{"formula": "IrCl(CO)3* + AlI2* -> Ir(CO)3* + AlClI2* on Al/Ir-terminated IrAl (110)", "xc": "r2SCAN+rVV10//rev-vdW-DF2", "remark": "the same calculation in rev-vdW-DF2 missed its lab check; only an estimate, as no saddle converged; the top lies below the separated reactants or products", "transition-state energy relative to the separately adsorbed reactants [eV]": -0.07}
{"formula": "CoCp2 adsorbed on TiN(111), with a full layer of O in the places of the next N", "case": "coverage 1.08 per nm², intact", "xc": "r2SCAN+rVV10", "remark": "not checked against measurements; an idealized termination", "ΔE_ads (negative means binding) [eV]": -1.56}
{"formula": "orthorhombic BaNi2P4", "case": "crystal structure from r²SCAN, cell edges a, b, c in order of increasing length", "xc": "LAK", "ballistic conductance per unit area across the (111) plane [×10¹⁵ S/m²]": 0.321}
{"formula": "La-doped wurtzite Ga0.75Sc0.25N with La on 16.7% of cation sites", "case": "zero external stress, random alloy modelled by one Ga28Sc12La8N48 SQS", "xc": "r2SCAN+rVV10", "remark": "not checked against measurements", "longitudinal sound velocity v33^D [km/s]": 6.42}
{"formula": "elementary step CH2NH2* → CHNH2* + H* on the Si-terminated (011) surface of PtSi (axes b < a < c)", "xc": "RPBE//rev-vdW-DF2", "remark": "not checked against measurements", "energy change of the surface reaction, each species adsorbed on its own [eV]": 0.14}
{"formula": "ZnF2(110) slab", "case": "reaction Zn* + CO(g) → Zn(CO)* at a top Zn atom (originally bonded to 5 F), periodic surface cell, 1.65 nm² in area", "xc": "HSE06-D3(BJ)//r2SCAN+rVV10", "remark": "not checked against measurements", "reaction energy for uptake of the ligand [eV]": -0.56}
{"formula": "CH3* → CH2* + H* on the Mo/N-terminated β-Mo2N(001) surface", "xc": "rev-vdW-DF2", "C-H separation at the saddle point for the dissociating bond [Å]": 1.70, "modulus of the imaginary harmonic frequency of the transition structure on a rigid slab [cm-1]": 789, "q_ads(TS), net Bader charge [e]": -0.73, "zero-point energy correction to the forward activation energy [eV]": -0.15}
{"formula": "C on the O site near the a-SiO2/a-InGaZnO4 heterointerface (interface model 2)", "case": "4.0 Å deep in a-InGaZnO4, measured from interface 1", "xc": "HISS", "remark": "one site in one model; a metastable level in HSE06; includes a wider rearrangement of the stack; an unsure charge correction; the same calculation in HSE06 missed its lab check", "Et − Ev (+3/+2), a-InGaZnO4 [eV]": 2.15}
{"formula": "A-type La2O3", "case": "vanadium incorporated on the lanthanum sublattice", "xc": "r2SCAN with HSE06 band edges", "remark": "less sure for a partly filled d or f shell; r2SCAN misplaces the host's 4f levels; the host's gap may be too narrow; this method missed its lab check", "charge-state transition level (+2/+1) referenced to the VBM [eV]": 2.74, "charge-state transition level (+2/+1) under the CBM [eV]": 2.54, "charge-state transition level (+1/0) referenced to the VBM [eV]": 3.17, "donor ionization energy (+1/0) [eV]": 2.12, "acceptor ionization energy (0/-1) [eV]": 4.30, "charge-state transition level (0/-1) under the CBM [eV]": 0.99}
{"formula": "cleavage of the Ti(NH2)2–Cl bond in gas-phase TiCl(NH2)2", "xc": "r2SCAN-D4//ωB97X-D3(BJ)", "remark": "not checked against measurements", "BDE at 0 K [eV]": 5.12}
{"formula": "aqueous HCl + Si(OH)3(OSiF(OH)2) reaction that gives SiFCl(OH)2 + Si(OH)4", "case": "undissociated species, c = 1 mol/L, pure H2O as implicit solvent only", "xc": "PBE0-D3(BJ)/SMD//B3LYP-D4", "remark": "checked against only a few measurements", "reaction Gibbs energy ΔrG at 25 °C [kJ mol⁻¹]": 14.2}
{"formula": "reaction AlH3(N(CH3)3)* → AlH3* + N(CH3)3* on Al-terminated θ-CuAl2(001) precovered with 21.9 Cu per nm²", "case": "slab area 1.46 × 10⁻¹⁴ cm² per cell", "xc": "r2SCAN+rVV10//rev-vdW-DF2", "remark": "the same calculation in rev-vdW-DF2 missed its lab check on clean surfaces' barriers; the layer has a lower arrangement that the search missed; the barrier may be far too high, as the path may not begin at the reactant's lowest pose; the surface itself rearranges; counts from the reactant's rearranged layer; the top may be too high, as its layer is in a higher form than the reactant's; the layer is metastable", "TS energy vs. gas-phase reactant [eV]": -2.28, "change in transition-state energy from the clean surface, with both energies relative to the gas [eV]": -1.25}
{"formula": "isolated neutral B–P diatomic system", "case": "lowest state found, E(AB) − E(A) − E(B)", "xc": "scalar-relativistic ωB97M-V", "remark": "not checked against measurements", "pair interaction energy at an interatomic distance of 1.3 Å [eV]": 1.246, "pair interaction energy at an interatomic distance of 1.4 Å [eV]": -1.101, "pair interaction energy at an interatomic distance of 1.5 Å [eV]": -2.357}
{"formula": "amorphous Sc2O3", "case": "reaction Sc-O + H2O → Sc-OH + H-O of one molecule with one Sc-O bond, at one 2.14 Å bond picked as typical, with the attacked Sc bonded to 6 O, and the leaving O to 4 Sc at angles of 97°, 98° and 118° to the bond", "xc": "r2SCAN+rVV10", "remark": "this method missed its lab check on reaction energies; a learned potential made the glass; other bonds change too; the search is unsure in glasses with a metal; the attacked bond doesn't fully break", "net reaction energy E_rxn (reference: molecule in vacuum and empty glass matrix, negative values favorable) [eV]": 1.47}
{"formula": "Ti(NMe2)4 adsorbed on Ru(0001), with a full layer of H in fcc hollows", "case": "coverage 0.99 per nm², reacted: TiC8H25N4 (with H from the surface, unbound)", "xc": "rev-vdW-DF2", "remark": "not checked against measurements; other products may be lower", "reaction energy for chemisorption from the gas, with reaction at the surface (negative = exothermic) [eV]": -1.16}
{"formula": "bare Mo(110) slab", "case": "reaction MoCl5 → MoCl4* + Cl* at a full inhibitor layer of trichloro(propyl)silane (bound by Si(nPr)Cl3 → SiC3H7* + 3 Cl*; 2.0 per nm²), less one molecule per cell,, supercell area 1.54 nm², p_gas = 10 Pa", "xc": "transition-state theory on optB88-vdW//r2SCAN+rVV10", "remark": "not checked against measurements; an unconfirmed saddle; the inhibitors move aside, over an unknown barrier; the product can fall back, so it assumes a further step that takes 1 s; the reference layer relaxed to a lower form; with estimated vibrations", "log10(r_net / s⁻¹) per site at 250 °C, competing reactions neglected": 3.0, "log10(r_net / s⁻¹) per site at 400 °C, competing reactions neglected": 2.3, "log10(r_net / s⁻¹) per site at 550 °C, competing reactions neglected": 1.9}
{"formula": "gaseous SO2H2", "case": "name: dihydridodioxosulfur", "xc": "PBE0-D3(BJ)//ωB97X-D3(BJ)", "remark": "this method's mean absolute error is over its lab check's limit; the ion is at best metastable; a dipole-bound anion wouldn't show in this basis", "adiabatic electron affinity Eea [eV]": 0.01}
{"formula": "a-GaZnO (Ga:Zn = 1:2)", "case": "O atom (neighbours Ga at 1.86 Å (which has 4 O), Ga at 1.88 Å (4 O), Zn at 2.02 Å (4 O); 3.78 Å from the defect) at an O vacancy (charge 0; the missing O was bonded to 1 Ga and 2 Zn; nearest metals Zn at 1.4 Å, Ga at 1.5 Å, Zn at 2.2 Å, Ga at 3.2 Å and Ga at 3.5 Å)", "xc": "HSE06 ΔSCF on r2SCAN geometries", "remark": "not checked against measurements; a learned potential made the glass", "core-electron binding energy shift ΔCEBE of O 1s from the O mean in the defect-free film [eV]": 0.53}
{"formula": "gas-phase reaction HfI4 + B(OH)(OSiH3)2 → Hf(OB(OSiH3)2)I3 + HI", "case": "second reactant: a molecular model of boron's hydroxyl; surface modeled: silica", "xc": "ωB97M-V//ωB97X-D3(BJ)", "remark": "not checked against measurements; the new group bends back onto the metal, which a surface may not allow", "enthalpy of reaction at 298 K [kJ mol⁻¹]": -21.7, "ΔG_rxn (100 °C, 1 bar) [kJ mol⁻¹]": -16.3, "ΔG_rxn (200 °C, 1 bar) [kJ mol⁻¹]": -14.4, "ΔG_rxn (300 °C, 1 bar) [kJ mol⁻¹]": -12.5, "ΔG_rxn (400 °C, 1 bar) [kJ mol⁻¹]": -10.6}
{"formula": "gas-phase oxidative addition Pt(acac)2 + NH3 → PtH(acac)2(NH2)", "case": "acac: acetylacetonate", "xc": "transition-state theory with Eckart tunneling on ωB97M-V//ωB97X-D3(BJ)", "remark": "this method missed its lab check on rates; may be far slower at low pressure", "log10(k∞/k_coll) at 100 °C": -27.3, "log10(k∞/k_coll) at 200 °C": -22.4, "log10(k∞/k_coll) at 300 °C": -19.1, "log10(k∞/k_coll) at 400 °C": -16.7}
{"formula": "sublimation Zn2(C14H25N2Si)2(Me)2(s) → Zn2(C14H25N2Si)2(Me)2(g) (C14H25N2Si has SMILES CC(C)C(C)(C)[Si](C)(C)[N-]Cc1ccccn1)", "case": "P21/c molecular crystal with 2 formula units in the primitive unit cell", "xc": "rev-vdW-DF2", "remark": "this method missed its lab check on differences between like compounds; this functional's sublimation energies depend on the pseudopotentials", "energy of sublimation in the static-lattice approximation [kJ mol⁻¹]": 204.3, "enthalpy of sublimation at 298 K, estimated as the static sublimation energy minus 2RT [kJ mol⁻¹]": 199.3, "energy cost of breaking up the lattice into free molecules without geometry relaxation [kJ mol⁻¹]": 220.9, "energy change upon gas-phase geometry optimization of a molecule extracted from the crystal [kJ mol⁻¹]": -16.6}
{"formula": "Ge(100)-(2×1):H,OH (one of each per dimer, OH at the same end of every dimer in a row)", "case": "band of the O-H stretch of OH bonded to Ge (3 modes per cell) at the reacting site before the step O-H* + Hf(NEtMe)4 → O-Hf(NEtMe)3* + HNEtMe, computational cell 1.3 nm² in area", "xc": "rev-vdW-DF2", "⟨d⟩ of the stretching bonds [Å]": 0.976}
{"formula": "gas-phase reaction InMe2(NHiPr) → InMe2(NH2) + propene", "xc": "ωB97M(2)//PBE0-D3(BJ)", "remark": "not checked against measurements", "single-step barrier height in enthalpy at 298 K [kJ mol⁻¹]": 274.7}
{"formula": "the gas-phase dissociative ionization e⁻ + AlMe2(NSi2H6) → AlMe(NSi2H6) + CH3⁺ + 2 e⁻", "xc": "CCSD(T)//ωB97X-D3(BJ)", "remark": "not checked against measurements", "thermodynamic threshold energy at 0 K [eV]": 13.36}